Q: What does PBEsol give for Sr2NF (R-3m) (remark: without LO-TO splitting)?
A: The highest Γ-point phonon frequency is 426 cm^-1.

Task: estimate the PBEsol result for Zr2MoAu (P4/mmm).
Answer: direction-averaged ρλ 10.29 10⁻¹⁶ Ω m², resistivity–mean free path product in the basal plane 10.79 10⁻¹⁶ Ω m², ρλ figure of merit for c-axis transport 9.402 10⁻¹⁶ Ω m², Poisson's ratio (Voigt–Reuss–Hill average) 0.381, polycrystalline longitudinal sound velocity 4.435 km s⁻¹ and shear sound speed (polycrystalline) 1.948 km s⁻¹

Q: What does AM05 give for trigonal Ba$_{2}$H$_{2}$S (P-3m1)?
A: The electron effective mass is 0.69 m_0.

Task: estimate the HSEsol result for LiSr2AgO4 (P4/mmm) (+1.5% uniaxial strain along [001]).
Answer: lowest q = 0 optical phonon frequency ν$_{opt}$ (minus sign if imaginary) 97.50 cm^-1

Task: estimate the PET-OMAD-S (machine-learned potential) result for rhombohedral Cl$_{6}$KNa$_{2}$Y (R3).
Answer: C44 8.12 GPa, Poisson's ratio (Voigt–Reuss–Hill average) 0.332, polycrystalline longitudinal sound velocity 3.478 km s⁻¹, shear sound speed (polycrystalline) 1.744 km s⁻¹ and Debye temperature Θ$_{D}$ from the average sound velocity 192.2 K

Q: What does r2SCAN give for CsZnBiF6 (P312) (-1% biaxial strain in the (10-10) plane)?
A: The lattice constant c is 6.292 Å, the crystal density is 4.632 g/cm^3, the nearest-neighbor distance averaged over all atoms is 2.174 Å, the d$_{min}$(Zn–first shell) is 2.040 Å, the largest Zn–ligand distance in the first coordination shell is 2.047 Å and the lattice strain Δd/d$_{0}$ of the (10-10) planes is 1.161 %.

Task: estimate the r2SCAN result for tetragonal Mo$_{2}$NbSi$_{2}$ (P4/mbm).
Answer: crystal density 7.662 g/cm^3, nearest-neighbor distance averaged over all atoms 2.556 Å, a 6.735 Å, lattice constant c 3.258 Å and mean distance d$_{avg}$ of the 6 nearest atoms from the Mo site 2.563 Å

Q: What does HSE06 give for InGa3P3As (R3m)?
A: The calculated smallest direct gap is 1.154 eV.

Task: estimate the HSE06 result for beta-PtO2 (Pnnm) (-4.5% uniaxial strain along [001], other dimensions held).
Answer: lowest q = 0 optical phonon frequency ν$_{opt}$ (minus sign if imaginary) 192.1 cm^-1

Task: estimate the PET-MAD-S 1.6 (machine-learned potential) result for orthorhombic MoO$_{5}$W (Amm2).
Answer: V/N 13 Å3/atom

Q: What does r2SCAN give for HfTiMoNi (P4mm) (on the lattice of HfTiMoPd)?
A: The phonon contribution to the basal-plane electrical resistivity at 300 K is 27.79 μΩ·cm, the c-axis electron-phonon resistivity at 300 K is 37.72 μΩ·cm, the λ$_{e}$-ph is 0.561 and the electronic mean free path at T = 300 K is 4.090 nm.

Q: What does r2SCAN give for CaCdZn2S4 (Amm2) (+1.5% uniaxial strain along [100])?
A: The V/N is 24 Å3/atom.

Task: estimate the vdW-DF3-opt1 result for triclinic TaZr$_{4}$ (P-1).
Answer: V/N 21 Å3/atom

Q: What does MACE-MPA-0 (machine-learned potential) give for monoclinic Ag$_{2}$Au (C2/m)?
A: The V/N is 18 Å3/atom.

Q: What does PBEsol give for KSr2Ca3 (P4/mmm) (remark: doubtful)?
A: The V/N is 48 Å3/atom.

Task: estimate the PBEsol result for orthorhombic Ge$_{4}$Si$_{2}$W$_{3}$ (C222).
Answer: bulk modulus B$_{0}$ 203 GPa